Relaxed structures from a DFT study of these cases:
- tetrakis(dimethylamido)hafnium adsorbed on a full inhibitor layer of 1,2-ethanedithiol (bound by ethanedithiol + NH2* → C2H5S2* + NH3; 3.4 per nm²) on amorphous Si3N4 with 4.3 NH2 and 4.3 NH per nm²
- the reaction [C2H4S2]H* + Hf(NMe2)4 → [C2H4S2]Hf(NMe2)3* + HNMe2 (Hf(NMe2)4 = tetrakis(dimethylamido)hafnium) at a full inhibitor layer of 1,2-ethanedithiol (bound by ethanedithiol + NH2* → C2H5S2* + NH3; 3.4 per nm²) on amorphous Si3N4 with 4.3 NH2 and 4.3 NH per nm²
- the reaction N-H* + Hf(NMe2)4 → N-Hf(NMe2)3* + HNMe2 (Hf(NMe2)4 = tetrakis(dimethylamido)hafnium) at a full inhibitor layer of 1,2-ethanedithiol (bound by ethanedithiol + NH2* → C2H5S2* + NH3; 3.4 per nm²) on amorphous Si3N4 with 4.3 NH2 and 4.3 NH per nm²
- tetrakis(dimethylamido)hafnium adsorbed on a full inhibitor layer of 1,2-ethanedithiol (bound by ethanedithiol + NH2* → C2H5S2* + NH3; 3.4 per nm²), less one molecule per cell, on amorphous Si3N4 with 4.3 NH2 and 4.3 NH per nm²
- the reaction [C2H4S2]H* + Hf(NMe2)4 → [C2H4S2]Hf(NMe2)3* + HNMe2 (Hf(NMe2)4 = tetrakis(dimethylamido)hafnium) at a full inhibitor layer of 1,2-ethanedithiol (bound by ethanedithiol + NH2* → C2H5S2* + NH3; 3.4 per nm²), less one molecule per cell, on amorphous Si3N4 with 4.3 NH2 and 4.3 NH per nm²
- the reaction N-H* + Hf(NMe2)4 → N-Hf(NMe2)3* + HNMe2 (Hf(NMe2)4 = tetrakis(dimethylamido)hafnium) at a full inhibitor layer of 1,2-ethanedithiol (bound by ethanedithiol + NH2* → C2H5S2* + NH3; 3.4 per nm²), less one molecule per cell, on amorphous Si3N4 with 4.3 NH2 and 4.3 NH per nm²

They can include metastable forms and reference structures, such as a clean host or a free molecule. Learned potentials proposed many of the starting structures, and made any amorphous part.

A slab (C14H57HfN45S8Si31), relaxed in r2SCAN+rVV10 with the first 39 atoms held:
156
Lattice="10.7284 0 0 0.5929 10.8538 0 0 0 30" pbc="T T F"
H 2.188 4.547 6
H 5.754 2.33 6.18
H 10.494 4.261 6.169
H 3.997 7.335 6.398
H 6.981 8.052 6.417
H 3.483 2.948 6.589
H 6.258 10.457 6.727
H 5.228 4.859 6.786
Si 1.007 4.577 6.898
H 1.956 8.568 7.009
H 10.335 1.802 7.178
N 3.734 6.919 7.282
Si 5.192 1.868 7.478
N 3.711 2.662 7.536
N 8.811 6.255 7.483
H 2.967 10.382 7.474
N 5.474 0.144 7.553
H 8.732 0.884 7.606
H 11.187 8.916 7.608
N 0.959 6.191 7.706
Si 7.428 7.49 7.714
N 8.138 0.096 7.828
Si 4.791 5.75 7.882
Si 2.231 7.385 7.867
N 10.335 8.554 8.019
N 1.193 3.546 8.275
Si 10.277 6.88 8.401
N 3.258 10.443 8.433
Si 10.619 2.415 8.501
N 6.178 6.616 8.522
Si 6.697 0.455 8.707
N 6.376 2.136 8.839
Si 2.889 3.427 8.774
Si 9.291 9.658 8.783
Si 8.696 4.95 8.914
N 7.897 8.588 8.904
N 9.094 3.269 8.985
N 3.942 4.813 9.137
N 2.371 7.853 9.543
Si 2.258 0.799 9.608
N 0.541 1.153 9.575
Si 3.477 9.258 9.633
Si 7.486 3.032 9.833
N 9.799 5.974 9.783
N 7.273 4.741 9.892
N 3.078 2.269 9.998
N 4.978 8.641 10.035
Si 6.64 8.913 10.039
Si 6.426 6.202 10.219
N 7.107 10.527 10.34
N 9.65 10.541 10.303
Si 3.923 5.09 10.828
N 3.415 10.565 10.791
Si 10.531 0.261 10.905
Si 1.96 7.075 11.122
N 7.044 7.588 11.092
N 5.013 6.279 11.245
N 2.301 5.338 11.286
Si 10.045 5.777 11.443
N 7.749 2.459 11.464
Si 8.438 10.324 11.493
Si 3.647 2.43 11.622
Si 4.697 7.935 11.638
N 0.983 9.682 11.601
N 4.615 3.793 11.665
N 10.534 4.118 11.746
N 11.112 7.078 11.776
N 4.75 1.239 12.166
N 3.033 7.987 12.162
Si 4.373 10.686 12.22
N 10.449 1.368 12.293
Si 9.417 2.808 12.253
Si 1.433 4.213 12.339
N 8.971 8.861 12.332
Si 6.447 1.718 12.526
N 8.728 6.024 12.503
Si 7.939 7.508 12.532
Si 10.653 8.603 12.488
N 2.194 2.651 12.575
H 4.898 4.077 12.599
N 5.276 9.271 12.617
N 7.397 0.358 12.891
Si 2.124 9.344 12.885
H 8.555 5.247 13.143
Si 1.249 1.333 13.234
N 2.968 10.818 13.293
H 5.303 9.083 13.616
H 7.872 10.62 13.701
N 8.99 3.457 13.765
N 0.838 8.843 13.947
H 9.768 3.849 14.283
S 1.296 4.982 14.338
S 6.081 2.76 14.421
H 8.268 3.081 14.364
S 7.016 7.692 14.468
H 5.077 0.574 14.601
H 6.471 5.345 14.587
H 2.9 3.243 14.872
H 9.318 1.485 15.048
H 3.637 4.85 14.964
H 9.919 7.032 15.043
H 4.441 7.286 15.071
C 2.745 4.267 15.207
H 8.075 5.671 15.237
C 7.046 6.025 15.213
H 2.727 6.894 15.235
C 5.444 1.3 15.328
S 0.918 1.168 15.401
C 3.571 7.368 15.737
H 7.458 0.63 15.757
H 5.236 9.388 15.816
C 9.948 1.585 15.93
H 4.584 1.656 15.895
N 3.258 8.75 16.023
Hf 1.286 9.151 16.017
H 10.369 3.703 16.09
C 9.967 6.838 16.116
C 6.484 0.669 16.245
H 9.958 5.748 16.266
H 8.728 3.251 16.536
C 4.388 9.496 16.504
H 6.793 10.495 16.477
H 9.707 0.792 16.637
C 9.773 2.94 16.592
H 5.457 5.63 16.62
C 6.435 6.104 16.617
H 9.042 7.226 16.578
H 4.151 10.559 16.579
C 2.442 4.322 16.69
H 3.792 6.807 16.656
N 11.132 7.435 16.703
H 1.59 3.691 16.933
H 6.318 7.141 16.933
H 2.209 5.338 16.999
H 6.798 2.733 17.438
H 4.733 9.154 17.495
S 3.83 3.756 17.717
H 3.479 2.462 17.776
N 0.796 10.059 17.818
S 6.64 1.462 17.872
S 7.451 5.227 17.852
H 9.525 9.416 17.895
C 0.531 7.012 18.087
H 0.632 5.921 18.16
H 2.764 10.73 18.172
S 10.285 3.045 18.327
C 10.256 9.963 18.502
H 1.402 7.472 18.56
H 9.226 0.094 18.725
H 6.432 4.936 18.679
H 10.371 7.27 18.681
C 1.803 10.643 18.684
H 9.332 2.217 18.795
H 0.937 0.795 19.029
H 10.351 9.438 19.464
H 1.964 10.018 19.577

A slab (C16H64HfN46S8Si31), relaxed in r2SCAN+rVV10 with the first 39 atoms held:
166
Lattice="10.7284 0 0 0.5929 10.8538 0 0 0 30" pbc="T T F"
H 2.188 4.547 6
H 5.754 2.33 6.18
H 10.494 4.261 6.169
H 3.997 7.335 6.398
H 6.981 8.052 6.418
H 3.483 2.948 6.589
H 6.258 10.457 6.727
H 5.228 4.859 6.786
Si 1.007 4.577 6.898
H 1.956 8.568 7.009
H 10.335 1.802 7.178
N 3.734 6.919 7.282
Si 5.192 1.868 7.478
N 3.711 2.662 7.536
N 8.811 6.255 7.483
H 2.967 10.382 7.474
N 5.474 0.144 7.553
H 8.732 0.884 7.606
H 11.187 8.916 7.608
N 0.959 6.191 7.706
Si 7.428 7.49 7.714
N 8.138 0.096 7.828
Si 4.791 5.75 7.882
Si 2.231 7.385 7.867
N 10.335 8.554 8.019
N 1.193 3.546 8.275
Si 10.277 6.88 8.401
N 3.258 10.443 8.433
Si 10.619 2.415 8.501
N 6.178 6.616 8.522
Si 6.697 0.455 8.707
N 6.376 2.136 8.839
Si 2.889 3.427 8.774
Si 9.291 9.658 8.783
Si 8.696 4.95 8.914
N 7.897 8.588 8.904
N 9.094 3.269 8.985
N 3.942 4.813 9.137
N 2.371 7.853 9.543
Si 2.252 0.796 9.612
N 0.535 1.148 9.575
Si 3.479 9.261 9.638
Si 7.489 3.032 9.849
N 9.796 5.958 9.778
N 7.275 4.743 9.896
N 3.082 2.258 9.988
N 4.981 8.655 10.046
Si 6.645 8.914 10.043
Si 6.425 6.203 10.22
N 7.107 10.528 10.347
N 9.649 10.527 10.318
Si 3.934 5.09 10.819
N 3.397 10.563 10.81
Si 10.52 0.283 10.92
Si 1.969 7.066 11.097
N 7.036 7.591 11.105
N 5.008 6.286 11.234
N 2.311 5.34 11.267
Si 10.032 5.765 11.44
N 7.76 2.468 11.486
Si 8.43 10.313 11.51
Si 3.667 2.447 11.599
N 4.663 3.785 11.598
Si 4.708 7.937 11.644
N 0.95 9.703 11.645
N 11.103 7.077 11.688
N 10.524 4.123 11.795
N 3.032 7.988 12.144
N 4.739 1.246 12.191
Si 4.359 10.694 12.248
N 10.484 1.379 12.302
Si 9.424 2.797 12.305
Si 1.435 4.262 12.347
Si 10.633 8.559 12.419
N 8.954 8.84 12.358
H 5.041 4.056 12.502
N 8.746 6.03 12.533
Si 6.445 1.72 12.552
N 2.232 2.715 12.557
Si 7.902 7.49 12.569
N 5.255 9.271 12.652
N 7.389 0.351 12.9
Si 2.126 9.343 12.855
H 8.574 5.256 13.176
Si 1.289 1.424 13.257
N 2.932 10.818 13.33
H 5.243 9.095 13.656
H 7.932 10.66 13.753
N 9.009 3.362 13.864
N 0.864 8.728 13.881
H 3.583 4.27 14.122
H 3.642 6.05 14.062
S 1.386 5.215 14.273
S 6.122 2.896 14.359
H 9.814 3.608 14.436
S 6.777 7.49 14.415
H 3.914 1.899 14.517
H 8.369 2.845 14.452
H 1.039 7.933 14.489
C 3.195 5.189 14.565
H 9.242 0.694 14.689
H 7.458 5.194 14.855
H 5.582 0.001 14.965
C 4.759 2 15.193
H 9.593 6.488 15.19
S 1.005 2.024 15.29
C 7.472 6.122 15.421
H 9.781 9.142 15.485
H 3.612 10.596 15.535
H 1.223 10.493 15.614
C 5.198 0.661 15.745
C 9.434 0.596 15.757
C 0.196 0.554 16.02
H 4.454 2.661 16.005
C 3.528 5.187 16.037
C 8.85 6.406 15.985
H 4.608 5.053 16.137
H 6.742 6.021 16.23
H 8.971 1.446 16.263
S 9.167 9.964 16.356
H 5.994 0.778 16.481
H 3.032 4.352 16.535
H 10.618 4.915 16.599
H 8.845 7.329 16.562
S 4.43 10.672 16.606
S 3.045 6.748 16.853
H 0.417 0.599 17.087
S 9.368 5.031 17.086
H 5.832 3.537 17.533
H 5.897 8.381 17.87
H 1.594 8.74 17.94
H 3.553 2.741 18.254
H 6.542 4.899 18.416
H 7.455 7.711 18.375
C 5.867 4.046 18.512
H 3.833 9.239 18.495
C 6.495 8.106 18.745
C 1.863 9.103 18.932
N 4.564 4.474 18.967
H 1.673 10.181 18.986
C 3.704 3.327 19.176
H 6.327 3.331 19.214
Hf 3.936 6.433 19.176
N 3.273 8.794 19.222
H 6.734 9.033 19.295
H 0.973 6.135 19.368
H 2.72 3.639 19.536
N 5.812 7.13 19.567
H 1.232 8.604 19.668
H 4.132 2.634 19.918
H 7.605 6.219 20.213
C 1.2 5.94 20.421
C 3.661 9.383 20.514
H 3.442 10.456 20.547
H 0.864 4.914 20.644
C 6.663 6.621 20.618
N 2.612 6.113 20.691
H 4.724 9.22 20.684
H 0.576 6.618 21.026
H 6.166 5.809 21.157
H 6.932 7.401 21.349
H 3.102 8.881 21.305
C 2.947 5.786 22.056
H 4.017 5.919 22.238
H 2.694 4.742 22.301
H 2.41 6.425 22.774

A slab (C14H57HfN45S8Si31), relaxed in r2SCAN+rVV10 with the first 39 atoms held:
156
Lattice="10.7284 0 0 0.5929 10.8538 0 0 0 30" pbc="T T F"
H 2.188 4.547 6
H 5.754 2.33 6.18
H 10.494 4.261 6.169
H 3.997 7.335 6.398
H 6.981 8.052 6.417
H 3.483 2.948 6.589
H 6.258 10.457 6.727
H 5.228 4.859 6.786
Si 1.007 4.577 6.898
H 1.956 8.568 7.009
H 10.335 1.802 7.178
N 3.734 6.919 7.282
Si 5.192 1.868 7.478
N 3.711 2.662 7.536
N 8.811 6.255 7.483
H 2.967 10.382 7.474
N 5.474 0.144 7.553
H 8.732 0.884 7.606
H 11.187 8.916 7.608
N 0.959 6.191 7.706
Si 7.428 7.49 7.714
N 8.138 0.096 7.828
Si 4.791 5.75 7.882
Si 2.231 7.385 7.867
N 10.335 8.554 8.019
N 1.193 3.546 8.275
Si 10.277 6.88 8.401
N 3.258 10.443 8.433
Si 10.619 2.415 8.501
N 6.178 6.616 8.522
Si 6.697 0.455 8.707
N 6.376 2.136 8.839
Si 2.889 3.427 8.774
Si 9.291 9.658 8.783
Si 8.696 4.95 8.914
N 7.897 8.588 8.904
N 9.094 3.269 8.985
N 3.942 4.813 9.137
N 2.371 7.853 9.543
Si 2.256 0.797 9.614
N 0.539 1.152 9.576
Si 3.477 9.262 9.642
N 9.798 5.954 9.775
Si 7.485 3.033 9.851
N 7.274 4.743 9.896
N 3.085 2.261 9.992
N 4.98 8.656 10.049
Si 6.644 8.913 10.043
Si 6.423 6.204 10.22
N 7.105 10.528 10.345
N 9.648 10.534 10.315
Si 3.936 5.088 10.819
N 3.403 10.567 10.813
Si 10.522 0.284 10.918
Si 1.971 7.067 11.092
N 7.034 7.59 11.104
N 5.006 6.287 11.234
N 2.312 5.339 11.261
Si 10.037 5.766 11.434
N 7.751 2.472 11.494
Si 8.429 10.313 11.506
Si 3.668 2.447 11.606
N 4.663 3.787 11.613
Si 4.7 7.938 11.647
N 0.958 9.706 11.637
N 11.104 7.079 11.675
N 10.529 4.123 11.796
N 3.025 7.989 12.139
N 4.734 1.243 12.205
N 10.481 1.383 12.301
Si 9.42 2.802 12.299
Si 1.44 4.265 12.343
N 8.956 8.839 12.336
Si 4.354 10.689 12.26
Si 10.633 8.562 12.398
H 5.021 4.062 12.524
N 8.754 6.03 12.524
Si 6.439 1.706 12.565
N 2.233 2.719 12.562
Si 7.91 7.49 12.562
N 5.241 9.26 12.674
N 7.385 0.34 12.898
Si 2.122 9.339 12.868
Si 1.288 1.426 13.25
H 8.578 5.258 13.168
N 2.925 10.822 13.338
H 3.701 5.789 13.708
H 5.149 9.051 13.67
H 7.943 10.659 13.762
N 9.001 3.377 13.856
N 0.835 8.741 13.869
S 1.414 5.257 14.255
S 6.127 2.825 14.423
H 8.355 2.86 14.438
H 9.819 3.587 14.424
S 6.806 7.476 14.412
H 3.549 4.2 14.497
C 3.225 5.241 14.525
H 1.026 7.971 14.503
H 9.266 0.857 14.598
H 3.891 1.896 14.578
H 7.596 5.217 14.893
H 5.91 10.731 15.146
H 9.676 6.641 15.198
H 9.775 9.257 15.205
S 1 2.046 15.281
C 4.729 1.981 15.266
C 7.572 6.159 15.439
H 1.166 10.52 15.582
C 9.399 0.673 15.662
C 3.614 5.855 15.85
C 5.066 0.637 15.889
S 3.459 7.684 15.856
H 3.38 10.838 15.863
C 0.147 0.586 15.986
H 4.441 2.687 16.048
H 4.663 5.603 16.031
C 8.937 6.522 15.993
S 9.07 10.02 16.063
H 8.922 1.489 16.21
H 10.484 4.714 16.333
H 6.86 6.039 16.259
H 5.907 0.714 16.578
H 8.884 7.454 16.555
H 3.02 5.438 16.664
S 3.643 0.064 16.901
H 0.341 0.615 17.06
S 9.558 5.248 17.153
H 6.696 9.069 17.257
H 0.846 8.225 17.92
Hf 3.832 8.297 18.252
C 6.857 9.088 18.338
H 4.712 4.645 18.537
H 11.016 9.808 18.455
H 7.662 8.37 18.566
H 7.247 10.086 18.599
C 0.893 8.94 18.748
H 2.273 4.838 18.79
H 5.731 6.055 18.897
N 3.662 6.42 19.018
N 5.641 8.771 19.04
N 2.264 9.313 19.037
C 4.805 5.542 19.171
H 1.57 6.389 19.263
C 2.439 5.744 19.396
H 11.131 8.48 19.619
H 1.244 0.405 19.74
C 2.349 10.338 20.055
H 4.909 5.189 20.208
H 3.392 10.596 20.257
H 2.467 5.422 20.448
C 5.83 8.674 20.471
H 6.587 7.918 20.73
H 6.157 9.63 20.906
H 4.897 8.385 20.967
H 1.888 10.014 20.999

A slab (C14H61HfN47S6Si31), relaxed in r2SCAN+rVV10 with the first 39 atoms held:
160
Lattice="10.7284 0 0 0.5929 10.8538 0 0 0 30" pbc="T T F"
H 2.188 4.547 6
H 5.754 2.33 6.18
H 10.494 4.261 6.169
H 3.997 7.335 6.398
H 6.981 8.052 6.418
H 3.483 2.948 6.589
H 6.258 10.457 6.727
H 5.228 4.859 6.786
Si 1.007 4.577 6.898
H 1.956 8.568 7.009
H 10.335 1.802 7.178
N 3.734 6.919 7.282
Si 5.192 1.868 7.478
N 3.711 2.662 7.536
N 8.811 6.255 7.483
H 2.967 10.382 7.474
N 5.474 0.144 7.553
H 8.732 0.884 7.606
H 11.187 8.916 7.608
N 0.959 6.191 7.706
Si 7.428 7.49 7.714
N 8.138 0.096 7.828
Si 4.791 5.75 7.882
Si 2.231 7.385 7.867
N 10.335 8.554 8.019
N 1.193 3.546 8.275
Si 10.277 6.88 8.401
N 3.258 10.443 8.433
Si 10.619 2.415 8.501
N 6.178 6.616 8.522
Si 6.697 0.455 8.707
N 6.376 2.136 8.839
Si 2.889 3.427 8.774
Si 9.291 9.658 8.783
Si 8.696 4.95 8.914
N 7.897 8.588 8.904
N 9.094 3.269 8.985
N 3.942 4.813 9.137
N 2.371 7.853 9.543
Si 2.258 0.798 9.617
N 0.537 1.144 9.566
Si 3.482 9.262 9.635
Si 7.499 3.025 9.845
N 9.799 5.957 9.776
N 7.277 4.74 9.9
N 3.073 2.265 10.004
N 4.981 8.645 10.028
Si 6.641 8.917 10.038
Si 6.422 6.198 10.215
N 7.098 10.53 10.338
N 9.643 10.536 10.317
Si 3.93 5.086 10.826
N 3.415 10.562 10.81
Si 10.523 0.284 10.909
Si 1.969 7.062 11.096
N 7.034 7.588 11.098
N 5.006 6.286 11.231
N 2.304 5.336 11.283
Si 10.037 5.757 11.434
N 7.788 2.454 11.466
Si 8.417 10.345 11.507
Si 3.657 2.45 11.628
N 4.642 3.79 11.613
Si 4.703 7.937 11.628
N 0.957 9.694 11.611
N 11.103 7.069 11.696
N 10.515 4.118 11.796
N 3.034 7.984 12.14
N 4.732 1.261 12.236
N 10.494 1.366 12.293
Si 9.43 2.772 12.299
Si 4.367 10.703 12.26
Si 1.43 4.246 12.353
Si 10.634 8.569 12.396
N 8.954 8.858 12.353
H 5.092 4.002 12.504
N 8.762 6.044 12.531
Si 7.913 7.504 12.545
Si 6.447 1.774 12.557
N 2.218 2.715 12.593
N 5.268 9.27 12.621
Si 2.132 9.348 12.828
N 7.367 0.376 12.9
H 8.473 5.268 13.117
Si 1.288 1.397 13.278
N 2.93 10.81 13.322
H 5.399 9.129 13.619
H 7.728 10.619 13.674
N 6.196 2.889 13.837
N 9.021 3.258 13.905
N 0.864 8.739 13.854
H 7.031 3.37 14.156
H 9.812 3.729 14.341
S 1.208 5.162 14.309
S 6.793 7.406 14.392
H 8.796 2.481 14.528
H 1.019 7.938 14.458
H 5.645 2.55 14.618
H 3.41 4.206 14.599
H 5.078 0.181 14.821
H 3.811 6.655 14.854
H 8.481 5.816 15.139
H 9.608 8.116 15.148
C 2.747 4.799 15.234
H 9.358 10.421 15.247
S 0.912 1.9 15.325
H 1.18 10.347 15.384
C 8.016 6.704 15.57
C 3.422 6.076 15.695
H 3.88 2.038 15.764
H 6.679 10.012 15.867
C 5.802 10.665 15.853
H 5.508 4.993 16.014
C 9.055 7.718 16
C 0.669 0.278 16.134
S 8.628 0.595 16.111
H 2.469 4.177 16.085
H 4.92 10.031 16.063
H 2.725 6.707 16.252
H 10.71 6.061 16.397
H 7.411 6.395 16.423
H 8.586 8.559 16.516
H 7.504 3.412 16.57
H 1.555 0.08 16.745
N 5.345 0.902 16.782
C 4.157 1.726 16.784
S 4.762 5.71 16.874
C 10.169 0.283 17.021
H 9.156 3.731 17.126
H 3.278 1.19 17.18
S 10.229 7.025 17.209
H 4.294 2.628 17.383
C 8.115 3.581 17.461
H 10.675 10.178 17.54
H 10.201 1.078 17.768
H 7.796 4.532 17.921
H 6.105 9.062 18.212
Hf 6.67 0.898 18.36
N 7.986 2.478 18.381
H 7.451 7.931 18.403
C 6.946 8.795 18.862
N 7.843 9.918 19.05
H 9.797 2.815 19.441
H 5.698 3.564 19.393
H 9.546 8.748 19.517
C 8.712 2.721 19.61
H 6.523 8.442 19.816
N 5.473 1.532 19.885
H 4.064 3.119 19.906
C 8.95 9.582 19.916
H 9.621 10.437 20.038
C 5.134 2.926 20.08
H 8.381 3.648 20.103
H 8.557 1.904 20.323
H 3.673 0.78 20.713
H 5.625 10.495 20.682
C 4.765 0.69 20.824
H 8.608 9.281 20.918
H 5.358 3.257 21.106
H 5.003 0.957 21.866

A slab (C14H61HfN47S6Si31), relaxed in r2SCAN+rVV10 with the first 39 atoms held:
160
Lattice="10.7284 0 0 0.5929 10.8538 0 0 0 30" pbc="T T F"
H 2.188 4.547 6
H 5.754 2.33 6.18
H 10.494 4.261 6.169
H 3.997 7.335 6.398
H 6.981 8.052 6.418
H 3.483 2.948 6.589
H 6.258 10.457 6.727
H 5.228 4.859 6.786
Si 1.007 4.577 6.898
H 1.956 8.568 7.009
H 10.335 1.802 7.178
N 3.734 6.919 7.282
Si 5.192 1.868 7.478
N 3.711 2.662 7.536
N 8.811 6.255 7.483
H 2.967 10.382 7.474
N 5.474 0.144 7.553
H 8.732 0.884 7.606
H 11.187 8.916 7.608
N 0.959 6.191 7.706
Si 7.428 7.49 7.714
N 8.138 0.096 7.828
Si 4.791 5.75 7.882
Si 2.231 7.385 7.867
N 10.335 8.554 8.019
N 1.193 3.546 8.275
Si 10.277 6.88 8.401
N 3.258 10.443 8.433
Si 10.619 2.415 8.501
N 6.178 6.616 8.522
Si 6.697 0.455 8.707
N 6.376 2.136 8.839
Si 2.889 3.427 8.774
Si 9.291 9.658 8.783
Si 8.696 4.95 8.914
N 7.897 8.588 8.904
N 9.094 3.269 8.985
N 3.942 4.813 9.137
N 2.371 7.853 9.543
Si 2.26 0.796 9.614
N 0.539 1.139 9.557
Si 3.486 9.26 9.629
Si 7.498 3.027 9.845
N 9.796 5.957 9.781
N 7.276 4.741 9.897
N 3.07 2.265 10.004
N 4.982 8.632 10.01
Si 6.641 8.922 10.04
Si 6.424 6.198 10.217
N 7.099 10.535 10.342
N 9.641 10.531 10.315
Si 3.925 5.088 10.825
N 3.426 10.56 10.802
Si 10.52 0.282 10.896
Si 1.965 7.061 11.093
N 7.034 7.593 11.104
N 5.011 6.282 11.24
N 2.296 5.334 11.27
Si 10.031 5.766 11.444
N 7.787 2.466 11.47
Si 8.419 10.354 11.514
Si 3.643 2.448 11.634
N 4.623 3.79 11.614
Si 4.704 7.938 11.618
N 0.96 9.707 11.627
N 11.1 7.079 11.695
N 10.508 4.133 11.832
N 3.037 7.983 12.134
N 4.729 1.271 12.259
N 10.479 1.375 12.26
Si 9.426 2.776 12.297
Si 4.374 10.706 12.252
Si 1.432 4.25 12.363
Si 10.642 8.575 12.408
N 8.963 8.873 12.359
H 5.098 3.994 12.493
N 8.746 6.054 12.536
Si 7.918 7.527 12.546
Si 6.446 1.787 12.566
N 2.197 2.696 12.591
N 5.27 9.278 12.589
Si 2.139 9.342 12.835
N 7.369 0.391 12.905
H 8.531 5.329 13.211
Si 1.252 1.368 13.254
N 2.937 10.813 13.304
H 5.614 9.163 13.537
H 7.803 10.674 13.725
N 6.207 2.926 13.815
N 9.06 3.207 13.932
N 0.889 8.7 13.867
H 7.003 3.458 14.141
H 3.773 5.462 14.11
S 1.374 5.181 14.306
H 1.073 7.821 14.346
H 9.834 3.668 14.405
H 8.732 2.461 14.535
S 6.91 7.527 14.468
H 5.569 2.712 14.57
H 3.333 3.85 14.712
C 3.121 4.915 14.798
H 3.514 1.56 14.952
H 9.243 7.143 15.027
H 9.046 9.646 15.027
S 0.632 1.592 15.297
C 8.411 7.635 15.537
H 2.567 10.516 15.796
H 5.701 5.605 15.926
C 8.757 9.064 15.903
H 5.006 10.085 15.859
C 3.321 1.338 16.001
H 11.108 9.015 16.113
C 1.962 0.685 16.171
H 9.725 5.113 16.211
C 3.342 5.39 16.22
H 3.21 6.471 16.307
H 8.189 7.052 16.435
H 7.922 9.557 16.403
S 4.679 0.299 16.634
H 3.389 2.271 16.564
S 4.988 4.919 16.844
H 2.634 4.914 16.902
H 10.99 6.092 16.949
S 10.153 9.135 17.064
H 1.658 0.668 17.218
C 10.266 5.298 17.155
H 10.826 4.373 17.373
H 7.78 4.446 17.548
H 6.314 8.642 17.765
H 1.651 7.542 18.054
N 9.372 5.667 18.221
C 8.396 4.622 18.448
H 6.673 7.082 18.524
H 7.682 10.681 18.598
H 8.873 3.661 18.694
C 6.656 8.162 18.7
H 2.202 9.066 18.772
C 1.856 8.043 19.004
N 7.952 8.641 19.125
H 7.724 4.884 19.268
Hf 9.532 7.358 19.387
H 2.708 7.52 19.469
H 5.876 8.362 19.451
C 7.935 10.047 19.463
H 8.917 10.367 19.825
N 0.693 8.037 19.86
H 7.196 10.267 20.247
C 1 8.627 21.148
H 1.303 9.682 21.053
H 10.702 5.471 21.205
N 8.944 6.628 21.191
H 7.142 7.636 21.506
H 1.827 8.099 21.65
C 9.803 5.636 21.808
H 10.858 8.584 21.807
H 9.294 4.667 21.921
C 7.763 6.876 21.981
H 7.155 5.965 22.107
H 10.132 5.951 22.81
H 8.018 7.228 22.993
